Calculated properties

At the GGA-PBEsol level, TaWN2 [Cm] shows a density of states within about 0.2 eV of the Fermi level of 0.535 states/eV per atom. According to GGA-PBEsol, a (001) thin film of W2Mo (approximately 14 Å thick, with Ta on the outermost W sites) has a density of states within about 0.2 eV of the Fermi level of 0.925 states/eV per atom.